{"formula": "dissociation of Al(N(CH₃)₂)Cl₂* into Al(N(CH₃)₂)Cl* and Cl* on Al-terminated Al₃Ti(110)", "xc": "harmonic transition-state theory on optB88-vdW//rev-vdW-DF2", "remark": "the same calculation in rev-vdW-DF2 missed its lab check on barriers", "log10 k_fwd (s⁻¹) at 200 °C": 10.1, "log10 k_fwd (s⁻¹) at 300 °C": 10.6, "log10 k_fwd (s⁻¹) at 400 °C": 11.0, "log10 of the reverse rate constant in s⁻¹ at 300 °C, per site at unit coverages": 12.1, "log10 of the probability of reaction per surface impingement from the gas at 300 °C": 0.0}
{"formula": "thermal ALD of Ni2Si on Ni-terminated δ-Ni2Si(100) (axes b < a < c) from Ni(iPr-dad)2, then SiCl4, then H2", "case": "doses: 10 Pa for 2 s then 100 Pa for 10 s then 100 Pa for 10 s, with 5 s purges, iPr-dad: 1,4-diisopropyl-1,4-diazabutadiene", "xc": "a mean-field microkinetic model on rev-vdW-DF2 (worse than guessing on published processes)", "remark": "this model missed its lab check; growth from the precursor alone may be false; the model has no sink for the precursor's carbon, so any that stays limits growth; self-limited growth, off the film's composition, with solid Si3N4 favoured", "net Ni loading per cycle at T = 200 °C [atoms/nm²]": 0.92, "net Si loading per cycle at T = 200 °C [atoms/nm²]": 0.86}
{"formula": "the first transition state in the aqueous oxidation of the Si-Ge bond of SiH(GeH3)2-GeH3 (a cluster model of SiGe) by HO2⁻", "case": "3 further explicit waters, etchant at 1 mol/L, multistep oxidation; at this point: Si-O forms", "xc": "B3LYP-D4/C-PCM", "Si–Ge(leaving group) distance [Å]": 2.388, "imaginary-mode frequency ν_i (magnitude) [cm⁻¹]": 83, "internuclear distance of the nascent Si–O bond [Å]": 2.287, "angle between the forming bond and the leaving-group bond [°]": 84}
{"formula": "gaseous SnH(NMe2)2", "case": "name: bis(dimethylamido)hydridotin", "xc": "ωB97X-D3(BJ)", "centre-to-ligand Sn–H distance [Å]": 1.740, "shortest center-to-ligand Sn-N distance [Å]": 2.034, "center-to-ligand d_max(Sn–N) [Å]": 2.048, "H–Sn–N angle [°]": 104, "N–Sn–N valence angle [°]": 103}
{"formula": "outward diffusion of C at the Mo(110) surface", "case": "1.8 C atoms/nm², from its most stable site 2.15 to 4.3 Å deep to that up to 2.15 Å deep", "xc": "r²SCAN+rVV10 + harmonic transition-state theory on rescaled rev-vdW-DF2 geometries and vibrations", "log₁₀(k/s⁻¹) at 200 °C": -3.5, "log₁₀(k/s⁻¹) at 300 °C": -0.6, "log₁₀(k/s⁻¹) at 400 °C": 1.4}
{"formula": "c-indium oxide", "case": "substitutional Na impurity at the In site, charge 0, on the In site with 6 O at 2.13 to 2.23 Å, atom: O with 1 O at 1.51 Å, 1 Na at 2.22 Å and 2 In at 2.29 to 2.32 Å, 2.2 Å from the defect", "xc": "r²SCAN ΔSCF", "remark": "such values missed their lab check", "change in oxygen 1s binding energy from its perfect-crystal value [eV]": 1.86, "initial-state contribution to the O 1s core-level shift relative to the perfect crystal [eV]": 1.63, "final-state term of the O 1s CLS (referenced to the defect-free bulk) [eV]": 0.23}
{"formula": "amorphous gallium zinc oxide with an atomic Ga:Zn ratio of 5:1", "case": "O atom (bonded to 3 Ga; 3.25 Å from the defect) at an O vacancy holding one H (charge -1; as H on metal; the missing O was bonded to 2 Ga and 2 Zn; nearest metals Ga at 1.4 Å, Ga at 1.7 Å, Ga at 2.1 Å, Ga at 3.0 Å and Ga at 3.6 Å)", "xc": "LAK on r²SCAN geometries", "remark": "such values missed their lab check; a learned potential made the glass; metals trap two of the electrons, and in HSE06 such forms are almost never as stable as charge +1; the sign means little, as η is near 1", "¹⁷O NMR quadrupolar coupling parameter C_Q [MHz]": -4.03}
{"formula": "ReF₆ + Al(CH₃)₃ → Re(CH₃)F₅ + Al(CH₃)₂F TS (ligand exchange, gas phase)", "case": "reaction path with spin multiplicity 2", "xc": "ωB97X-D3(BJ)", "absolute frequency of the imaginary mode [cm⁻¹]": 110, "sum of Hirshfeld atomic charges Σq over the fragment from reactant 1 [e]": 0.19, "net spin population on the first reactant fragment": 0.99}
{"formula": "hydroxylated rutile SnO₂(110) with 4.7 terminal OH and 4.7 bridging OH per nm²", "case": "reaction O-H* + (O)2Sn(NMe2)2* → (O)3Sn(NMe2)* + HNMe2 (later ligand exchange; following O-H* + Sn(NMe2)4 → O-Sn(NMe2)3* + HNMe2 and then O-H* + O-Sn(NMe2)3* → (O)2Sn(NMe2)2* + HNMe2; the grafted Sn is bonded to two O of the surface), 1.29 nm² simulation cell", "xc": "HSE06-D3(BJ)//r²SCAN+rVV10", "remark": "not checked against measurements; sensitive to the slab's thickness; the proton has already passed before the step; the starting fragment isn't quite the equation's", "energy change of reaction, final state = separated products [eV]": 1.96, "best-site reaction energy, products separated [eV]": 1.07}
{"formula": "decomposition of surface-bound CCH₂CH₂CH(O)CHC to surface-bound CCH₂CHCH(O)CHC and hydrogen adatom on Ru(0001)", "xc": "optB88-vdW//rev-vdW-DF2", "remark": "the same calculation in rev-vdW-DF2 missed its lab check", "forward barrier E_a,fwd, referenced to the adsorbed reactant [eV]": 1.17}
{"formula": "surface decomposition of SiClF* to SiCl* + F* on the Si termination of tetragonal-phase MoSi₂(112)", "xc": "harmonic transition-state theory on r²SCAN+rVV10//rev-vdW-DF2", "remark": "the same calculation in rev-vdW-DF2 missed its lab check on barriers; the saddle has no imaginary mode on a rigid slab; the surface itself rearranges", "log10 k_fwd (s⁻¹) at 200 °C": 4.8, "log10 k_fwd (s⁻¹) at 300 °C": 6.1, "log10 k_fwd (s⁻¹) at 400 °C": 7.0}
{"formula": "a shorted capacitor of wurtzite GaN (0001) between Au(111) electrodes", "case": "8 cation planes thick, fcc Au strained to fit the film, abrupt single-domain model, at the interface that the polarization points toward", "xc": "r²SCAN+rVV10", "remark": "not checked against measurements", "density of atomic contacts across the interface between film-side Ga and electrode-side Au [per nm²]": 19.6, "d_min(Ga_film–Au_electrode) [Å]": 2.54, "mean contact distance between the film's gallium and the electrode's gold atoms [Å]": 2.70}